With r2SCAN+rVV10, we obtain for Pm-3m K3AuO(110)/R3m GeTe(11-20) a work of separation W_sep of 0.90 J m-2, a closest atomic contact across the interface of 1.73 Å and an interface dipole Δ of -2.97 eV.

With r2SCAN+rVV10, we obtain for I-42d CdSnP2(101)/I-42d CdGeAs2(101), lattice match 2 an ideal work of separation of 1.55 J m-2, a minimum atom–atom separation across the interface of 2.33 Å and an interface dipole Δ of 0.02 eV.